CaNiIn3 (Pnma) was studied in DFT-r2SCAN, where its E_f equals -0.4 eV/atom.

Ba₃Cd₅ (P6₃/mmc, no. 194) was studied in DFT-r2SCAN, where its E_f equals -0.3 eV/atom.

LaBiSe (P4/nmm) was studied in DFT-r2SCAN, where its E_f equals -1.7 eV/atom.

NiHfF6 (R-3) was studied in DFT-r2SCAN, where its E_f equals -3.4 eV/atom.

Within DFT-r2SCAN, TbAlH6 (R-3m) is found to have an E_f of -0.4 eV/atom.

Within DFT-r2SCAN, CaYAlSiO₆ (Pc, no. 7) is found to have an E_f of -3.4 eV/atom.

CuMnPO4 (Cmcm) was studied in r2SCAN+U, where its E_f equals -2.0 eV/atom.

chalcopyrite-type ZGP was studied in r2SCAN+rVV10, where its E_f equals -0.3 eV/atom. Experimentally, ZnGeP2 (I-42d) has a formation enthalpy of -96.7 kJ/mol, or -0.251 eV/atom.

Sn₂OF₅ (C2/m, no. 12) was studied in DFT-r2SCAN, where its E_f equals -2.5 eV/atom.

Within r2SCANh, Hf₂ON₂ (P1, no. 1) is found to have an E_f of -2.5 eV/atom.

Mg₂ZnS₃ (Cmc2₁, no. 36) was studied in r2SCAN+rVV10, where its E_f equals -1.4 eV/atom.

ordered CaSnAs₀.₅P₁.₅ (C2, no. 5) was studied in r2SCAN+rVV10, where its E_f equals -0.6 eV/atom.

ScZr₂N₃ (C2/m, no. 12) was studied in DFT-r2SCAN, where its E_f equals -2.1 eV/atom.

Mg₂GeS₄ (I4̄, no. 82) was studied in DFT-r2SCAN, where its E_f equals -1.1 eV/atom.

Within r2SCAN+rVV10, Ca₃Au₂Bi (Pnma, no. 62) is found to have an E_f of -0.9 eV/atom.

Ca₃Ir₄Si₄ (I4̄3m, no. 217) was studied in DFT-r2SCAN, where its E_f equals -1.0 eV/atom.

ordered ZnGe₀.₅Si₀.₅N₂ (Pmn2₁, no. 31) was studied in DFT-r2SCAN, where its E_f equals -0.6 eV/atom.

Within DFT-PBEsol, Hg₅Pb (Pmmn, no. 59) is found to have an E_f of 0.0 eV/atom.

Within DFT-r2SCAN, Fe5Ni4 (I4/mmm) is found to have an E_f of -0.1 eV/atom.

Within DFT-r2SCAN, Sr₇Sn(BO₃)₆ (R3̄, no. 148) is found to have an E_f of -3.0 eV/atom.

T2-phase Ta₅GeB₂ was studied in DFT-r2SCAN, where its E_f equals -0.7 eV/atom.

Within r2SCAN+rVV10, zinc-blende CdTe (F-43m) is found to have an E_f of -0.5 eV/atom. Experiment gives it a formation enthalpy of -24 kcal/mol (300 K).

ordered Hg₀.₇₅Zn₀.₂₅Se (P4̄3m, no. 215) was studied in HSEsol, where its E_f equals -0.4 eV/atom.

ZnSnAsP (I2₁2₁2₁, no. 24) was studied in DFT-r2SCAN, where its E_f equals -0.3 eV/atom.

SrMg₂O₃ (Cmc2₁, no. 36) was studied in DFT-HSE06, where its E_f equals -2.7 eV/atom.

HfSeI (Pmmn, no. 59) was studied in rev-vdW-DF2, where its E_f equals -1.1 eV/atom.

Th₃Al₄ (Immm, no. 71) was studied in DFT-r2SCAN, where its E_f equals -0.4 eV/atom.

Within DFT-r2SCAN, Ba₄Au₃Ga (Pmm2, no. 25) is found to have an E_f of -0.7 eV/atom.

Rb₃Cd₄ (Cmcm, no. 63) was studied in r2SCAN+rVV10, where its E_f equals 0.0 eV/atom.

RbPd₃O₆ (C2/m, no. 12) was studied in DFT-r2SCAN, where its E_f equals -0.7 eV/atom.

Within HSEsol, Sb₂TeBr (R3̄m, no. 166) is found to have an E_f of -0.2 eV/atom.

MgCd₂Te₃ (Cc, no. 9) was studied in r2SCAN+rVV10, where its E_f equals -0.7 eV/atom.